Calculated properties

When tetragonal HfTiCN in P4/mmm, tetragonal is calculated with r2SCAN, the DOS near E$_{F}$ (about ±0.2 eV) is 0.275 states/eV per atom, the mean Fermi speed is 7.092 10⁵ m/s, the isotropic shear modulus μ (Hill approximation) is 201.6 GPa, the E$_{Hill}$ is 484.0 GPa, the elastic stiffness coefficient c$_{11}$ is 555.3 GPa and the elastic stiffness coefficient c$_{12}$ is 165.5 GPa.
We ran optB88-vdW on B2 AlRu in Pm-3m, cubic and found that its DOS near E$_{F}$ (about ±0.2 eV) is 0.820 states/eV per atom, its mean Fermi speed is 5.389 10⁵ m/s, its intraband plasma frequency ω$_{p}$ (isotropic average) is 7.707 eV and its orientationally averaged ρλ figure of merit is 5.663 10⁻¹⁶ Ω m².
We ran r2SCAN on C15 Al$_{2}$Y and found that its DOS near E$_{F}$ (about ±0.2 eV) is 0.532 states/eV per atom, its intraband plasma frequency ω$_{p}$ (isotropic average) is 3.703 eV and its orientationally averaged ρλ figure of merit is 17.69 10⁻¹⁶ Ω m².
When tetragonal ordered RuGe$_{0.5}$Si$_{0.5}$ in P4/mmm, tetragonal is calculated with PBE (remark: doubtful), the DOS near E$_{F}$ (about ±0.2 eV) is 0.171 states/eV per atom.